| Formula | Space group | Theory | V/N [Å³/atom] |
|---|---|---|---|
| monoclinic HfSi2O6 | C2 | DFT (r2SCAN) | 15.2 |
| monoclinic zinc nickel oxide (Zn10Ni3O16) | P2/m | r²SCAN+U | 10.0 |